Simulation summary

According to r2SCAN+rVV10, the reaction [C2H3O2]* + MoCp2H2 → H* + [C2H3O2]MoH(C5H5)2 (MoCp2H2 = bis(cyclopentadienyl)dihydridomolybdenum) at a full inhibitor layer of acetic acid (bound by AcOH + NH2* → C2H3O2* + NH3; 4.3 per nm²), less one molecule per cell, on a-Si3N4 with an areal density of 4.3 per nm² for NH2 and 4.3 per nm² for NH (1.16 nm² cell) (remark: an unconfirmed saddle; one patch of a glass that a learned potential made; the slab has a lower form) has a Bader net atomic charge of the reacting Si at the saddle point of 3.14 e, a Bader net atomic charge of the reacting O at the saddle point of -1.34 e, a Bader net atomic charge of the reacting Mo at the saddle point of 1.46 e and a Bader net atomic charge of the reacting H at the saddle point of -0.68 e.

According to r2SCAN+rVV10, the reaction C5H15N2Si* → CH3* + C4H12N2Si* at a full inhibitor layer of tris(dimethylamino)(methyl)silane (bound by SiMe(NMe2)3 → SiC5H15N2* + C2H6N*; 1.3 per nm²) on bare W(110) (1.48 nm² cell) has a Bader net atomic charge of the reacting Si at the saddle point of 1.43 e and a Bader net atomic charge of the reacting C at the saddle point of -0.43 e.

According to r2SCAN+rVV10, the reaction C4H11O2Si* + H2O → C4H12O3Si + H* at a full inhibitor layer of butyltrihydroxysilane (bound by Si(nBu)(OH)3 + H* → SiC4H11O2* + H2O; 2.8 per nm²) on amorphous SiO2 with 4.1 OH per 100 Å² of surface (1.45 nm² cell) (remark: one patch of a glass that a learned potential made; the slab has a lower form) has a Bader net atomic charge of the reacting Si at the saddle point of 3.20 e and a Bader net atomic charge of the reacting H at the saddle point of 0.65 e.